Calculated properties

* V_O near the interface of orthorhombic HfO2 with its (100) face on amorphous Al2O3, 0.8 Å into orthorhombic HfO2 from interface 1, site bonded to 1 Al + 2 Hf: HSE06 (remark: one site in one model; this method missed its lab check) ε(+2/+1) above the valence band of orthorhombic-phase HfO2 4.52 eV, ε(+2/+1) below the CBM of orthorhombic HfO2 1.51 eV, E(+2/+1) − E_V, with E_V of amorphous Al2O3 4.19 eV, (+2/+1) charge transition level below the CBM of amorphous Al2O3 1.25 eV, ε(+1/0) above the valence band of orthorhombic-phase HfO2 4.65 eV, ε(+1/0) below the CBM of orthorhombic HfO2 1.38 eV
* an O vacancy near the interface of orthorhombic HfO2(100) on amorphous SiO2, 5.8 Å into the orthorhombic HfO2 from interface 1, at a site bonded to 3 Hf: HISS (remark: one site in one model; the same calculation in HSE06 missed its lab check) ε(+2/+1) above the valence band of orthorhombic-phase HfO2 4.28 eV, ε(+1/0) above the valence band of orthorhombic-phase HfO2 4.77 eV, ε(0/-1) above the valence band of orthorhombic-phase HfO2 6.09 eV, ε(-1/-2) above the valence band of orthorhombic-phase HfO2 6.12 eV